Simulation summary

## (100)-oriented Mg1 O4 Se1 surface (space group I-4), 8.1-Å-thick slab
GGA-PBEsol results
surface energy: 0.29 J/m²

## Pt8Ge (space group I4/mmm), (001) surface, 4.0 Å film
SCAN+rVV10 results
remark: doubtful: it includes the strain energy of another functional's geometry
surface energy: 2.16 J/m²

## (010)-oriented Al1 As2 Ga3 N2 surface (space group Cm), 3.5-Å-thick slab
GGA-PBEsol results
surface energy: 0.19 J/m²

## (11-20)-oriented Ba1 Ca1 Ga1 Ir1 surface (space group R3m), 4.3-Å-thick slab
PET-OMat-S (machine-learned potential) results
surface energy: 0.47 J/m²

## (100)-oriented CrB-type ScGa surface, 15.8-Å-thick slab
r²SCAN results
surface energy: 1.65 J/m²

## (100)-oriented Ce1 Ge2 Ir2 surface (space group P4/nmm), 6.3-Å-thick slab
GGA-PBEsol results
remark: doubtful: the cell's symmetry or starting geometry may have kept it from a lower structure
surface energy: 1.65 J/m²

## (111)-oriented Br6 Cs2 U1 surface (space group Fm-3m), 12.7-Å-thick slab
GGA-PBEsol results
remark: doubtful: the cells may be in different spin or electronic states, so their differences needn't come from the stated change
surface energy: 0.03 J/m²

## (100)-oriented Co1 Si1 Zr1 surface (space group P4/nmm), 16.7-Å-thick slab
MACE-MPA-0 (machine-learned potential) results
surface energy: 2.40 J/m²

## (110)-oriented Fe5 Ni2 Pd1 Pt2 surface (space group Pmmm), 6.4-Å-thick slab
EAM (force field) results
surface energy: 1.93 J/m²

## (110)-oriented B1 Ga1 Mn1 surface (space group Cmmm), 11.1-Å-thick slab
r²SCAN results
remark: doubtful: the reference from which the result counts may be unsound
surface energy: 1.71 J/m²

## (101)-oriented In4 Nb1 Rh5 surface (space group P4/mmm), 11.9-Å-thick slab
GGA-PBEsol results
surface energy: 1.94 J/m²

## (100)-oriented Pd1 Sb1 Sr1 surface (space group I41md), 6.7-Å-thick slab
GGA-PBEsol results
surface energy: 0.98 J/m²

## (100)-oriented Cu2 In1 Si1 surface (space group P21/m), 7.9-Å-thick slab
r²SCAN results
surface energy: 1.16 J/m²

## AgCuZn2 (space group R-3m), (11-20) surface, 4.1 Å film
vdW-DF-C09 results
remark: doubtful: it includes the strain energy of another functional's geometry
surface energy: 1.72 J/m²

## ZnVO3 (space group Pnma), (001) surface, 7.5 Å film
GGA-PBEsol results
surface energy: 1.07 J/m²

## ThCd2 (space group P6/mmm), (11-20) surface, 5.0 Å film
BEEF-vdW results
remark: doubtful: it includes the strain energy of another functional's geometry
surface energy: 0.87 J/m²

## (101)-oriented Sc1 Sn1 Y1 surface (space group P4/nmm), 7.7-Å-thick slab
r²SCAN results
surface energy: 1.45 J/m²

## (100)-oriented Mg1 N2 Zr1 surface (space group Pnma), 9.6-Å-thick slab
HISS results
remark: doubtful: it includes the strain energy of another functional's geometry
surface energy: 1.59 J/m²

## MgCd2S3 (space group Cmc21), (100) surface, 12.2 Å film
HSE results
surface energy: 0.39 J/m²

## (11-20)-oriented Cd2 S2 Te1 Zn1 surface (space group P3m1), 6.2-Å-thick slab
r²SCAN+D3(BJ) results
surface energy: 0.39 J/m²

## (0001)-oriented Cd1 O1 surface (space group P63/mmc), 7.1-Å-thick slab
r²SCAN+rVV10 results
surface energy: 0.78 J/m²
observed: Cd1 O1 (Fm-3m): mean surface energy 0.5 J/m² (rough surface enthalpy from heat of dissolution of powder, heat of solution calorimetry)

## SrTiN2 (space group P4/nmm), (100) surface, 9.6 Å film
GGA-PBEsol results
surface energy: 1.34 J/m²

## BaAu2InSn (space group P4/nmm), (110) surface, 9.8 Å film
PET-MAD-S 1.6 (machine-learned potential) results
surface energy: 0.64 J/m²

## FeNi2 (space group Cmcm), (001) surface, 7.0 Å film
HISS results
remark: doubtful: it includes the strain energy of another functional's geometry
surface energy: 1.56 J/m²

## (110)-oriented Ag1 Hf1 Zr2 surface (space group P4/mmm), 6.7-Å-thick slab
HSE results
remark: doubtful: it includes the strain energy of another functional's geometry
surface energy: 1.76 J/m²

## Ca5MnP4 (space group Cm), (010) surface, 4.0 Å film
GGA-PBEsol results
remark: not the ground state
surface energy: 0.74 J/m²

## (001)-oriented Ag5 Au6 Cu1 surface (space group Immm), 6.1-Å-thick slab
HSE12s results
remark: doubtful: it includes the strain energy of another functional's geometry
surface energy: 0.89 J/m²

## (100)-oriented Ge1 Ni1 Ru1 Si1 surface (space group P21), 9.3-Å-thick slab
GGA-PBEsol results
surface energy: 2.25 J/m²

## (100)-oriented Cu1 Ga1 Pd1 surface (space group I4mm), 7.7-Å-thick slab
WC results
surface energy: 1.70 J/m²

## (10-11)-oriented Ca1 O3 Zr1 surface (space group R-3), 9.2-Å-thick slab
r²SCAN results
surface energy: 1.36 J/m²

## W2RuNi2Si4 (space group P3m1), (11-20) surface, 5.9 Å film
GGA-PBEsol results
surface energy: 2.08 J/m²

## RbAgO2 (space group Cmcm), (100) surface, 7.0 Å film
r²SCAN results
surface energy: 0.23 J/m²